First-principles data

We ran DFT (r2SCAN) on a magnesium–scandium defect pair (Mg_{Hf}–Sc_{Hf}) in monoclinic hafnium oxide (P2_1/c, no. 14) and found that its transition level above valence band (0/-1) is 0.35 eV and its transition level above valence band (-1/-3) is 0.79 eV.

When a silicon atom occupying a boron lattice site (Si_{B}) in tetragonal potassium borohydride is calculated with r²SCAN with HSE06 band edges, the transition level above valence band (+1/0) is 5.13 eV, the transition level below conduction band (+1/0) is 2.27 eV, the transition level above valence band (0/-1) is 5.53 eV and the transition level below conduction band (0/-1) is 1.87 eV.

We ran hybrid DFT (HSE06) on a beryllium–vacancy defect pair (Be_{Ga}–V_{Ga}) in wurtzite gallium nitride (remark: Be_Ga–v_Ga(+2) can rearrange into a lower defect; the host may rearrange around Be_Ga–v_Ga(+2); Be_Ga–v_Ga(+1) can rearrange into a lower defect; the host may rearrange around Be_Ga–v_Ga(+1); Be_Ga–v_Ga can rearrange into a lower defect) and found that its transition level above valence band (+2/+1) is 0.56 eV and its transition level below conduction band (+2/+1) is 2.64 eV.

We ran hybrid DFT (HSE06) on Br on Se's site in Cu3VSe4 (P-43m) and found that its transition level above valence band (+1/0) is 0.20 eV, its transition level below conduction band (+1/0) is 1.53 eV, its transition level above valence band (0/-1) is 1.02 eV and its transition level below conduction band (0/-1) is 0.71 eV.

We ran hybrid DFT (HSE06) on a nickel atom occupying a zinc lattice site (Ni_{Zn}) in AgAlS4Zn2 (I-42m, no. 121) and found that its transition level above valence band (0/-1) is 2.18 eV and its transition level below conduction band (0/-1) is 0.91 eV.

When a lithium atom occupying a magnesium lattice site (Li_{Mg}) in HgMg4S5 (R3m, no. 160) (site 3a at 0 0 0) is calculated with r²SCAN with HSE06 band edges, the transition level above valence band (0/-1) is 0.38 eV and the transition level below conduction band (0/-1) is 1.90 eV.

We ran hybrid DFT (HSE06) on Al on Si's site next to interstitial O in diamond cubic Si (Fd-3m) and found that its transition level above valence band (+1/-1) is 0.25 eV and its transition level below conduction band (+1/-1) is 0.89 eV.

When an aluminum–silicon defect pair (Al_{Zr}–Si_{Hf}) in HZO (Pc, no. 7) (an ordered alloy) is calculated with DFT (r2SCAN) (remark: some electrons of Al_Zr–Si_Hf(-2) may be the host's own; some electrons of Al_Zr–Si_Hf(-3) may be the host's own), the transition level above valence band (-2/-3) is 4.58 eV.